We ran HSE06 ΔSCF on r2SCAN geometries on a Sn-for-Hf substitution neighboring a W-for-Hf substitution in monoclinic hafnia (charge +2, atom: W with 7 O at 1.87 to 2.23 Å, part of the defect) (remark: such values missed their lab check, which had only other elements) and found that its W 4f binding energy minus that of tungsten substituting for hafnium in charge state +2 is -0.13 eV. When Ti on W's site in 2H-WS2 [P63/mmc] (2H polytype, at the measured lattice, charge 0, atom: W with 6 S at 2.39 to 2.40 Å, 3.2 Å from the defect) is calculated with r2SCAN ΔSCF (remark: such values missed their lab check, which had only other elements), the binding-energy shift of the W 4f photoemission peak from its position in the defect-free material is -0.33 eV, the initial-state contribution to the W 4f core-level shift relative to the perfect crystal is -0.24 eV and the core-hole screening component of the tungsten 4f XPS chemical shift vs. the defect-free crystal is -0.09 eV.